First-principles data

Task: estimate the transition-state theory on optB88-vdW//r2SCAN+rVV10 result for the reaction [C2H6N]* + HfCpCl3 → Cl* + [C2H6N]Hf(C5H5)Cl2 (HfCpCl3 = trichloro(cyclopentadienyl)hafnium) at a full inhibitor layer of bis(dimethylamino)dimethylsilane (bound by SiMe2(NMe2)2 → SiC4H12N* + C2H6N*; 1.3 per nm²) on bare W(110) (1.48 nm² cell, gas at 10 Pa) (remark: not checked against measurements; a higher saddle may lie on the way; from a constrained structure, not a true saddle; the separated products may be too high; the top may be a constrained point on the way into the layer; with estimated vibrations).
Answer: log10 of net reaction events per site per second at 150 °C, disregarding competing reactions -17.4, log10 of net reaction events per site per second at 250 °C, disregarding competing reactions -14.4 and log10 of net reaction events per site per second at 350 °C, disregarding competing reactions -12.4

Q: What does transition-state theory on HSE06-D3(BJ)//r2SCAN+rVV10 give for the reaction O-H* + MoCl5 → O-MoCl4* + HCl at a full inhibitor layer of butyl(dimethylamino)dimethylsilane (bound by SiMe2(nBu)(NMe2) + H* → SiC6H15* + C2H7N; 2.7 per nm²), less one molecule per cell, on non-crystalline Al₂O₃ with 7.2 surface OH groups per square nanometer (in-plane cell area 1.11 nm², pressure of the gas 10 Pa) (remark: not checked against measurements; an unconfirmed saddle; one patch of a glass that a learned potential made; the reference layer relaxed to a lower form; the separated products may be too high; the slab has a lower form; with estimated vibrations)?
A: The log10 of net reaction events per site per second at 250 °C, disregarding competing reactions is 0.8, the log10 of net reaction events per site per second at 400 °C, disregarding competing reactions is 0.2 and the log10 of net reaction events per site per second at 550 °C, disregarding competing reactions is 0.0.

Task: estimate the transition-state theory on optB88-vdW//r2SCAN+rVV10 result for the reaction Ru(PhEt)(Et-chd) → Ru(PhEt)* + Et-chd* (Ru(PhEt)(Et-chd) = (1-ethyl-1,4-cyclohexadiene)(ethylbenzene)ruthenium) at a full inhibitor layer of butanethiol (bound by BuSH → C4H9S* + ½ H2; 5.7 per nm²) on bare Ru(0001) (1.57 nm² cell, gas at 10 Pa) (remark: not checked against measurements; a surface atom is drawn up, over an unknown barrier; from a constrained structure, not a true saddle; its electronic state is in doubt; the final products' energy is unknown; with estimated vibrations).
Answer: log10 of net reaction events per site per second at 150 °C, disregarding competing reactions -79.1, log10 of net reaction events per site per second at 250 °C, disregarding competing reactions -64.0 and log10 of net reaction events per site per second at 350 °C, disregarding competing reactions -53.8

Q: What does transition-state theory on optB88-vdW//r2SCAN+rVV10 give for the reaction O-[C3H9Si]* + Hf(NMe2)4 → O-Hf(NMe2)3* + [C3H9Si]NMe2 (Hf(NMe2)4 = tetrakis(dimethylamido)hafnium) at a full inhibitor layer of (dimethylamino)trimethylsilane (bound by SiMe3(NMe2) + H* → SiC3H9* + C2H7N; 3.0 per nm²) on hydroxylated m-ZrO₂(1̄11) with 4.5 bridging OH/nm² (in-plane cell area 1.33 nm², pressure of the gas 10 Pa) (remark: not checked against measurements; from a constrained structure, not a true saddle; the final products' energy is unknown; with estimated vibrations)?
A: The log10 of net reaction events per site per second at 150 °C, disregarding competing reactions is -50.4, the log10 of net reaction events per site per second at 250 °C, disregarding competing reactions is -42.3 and the log10 of net reaction events per site per second at 350 °C, disregarding competing reactions is -36.8.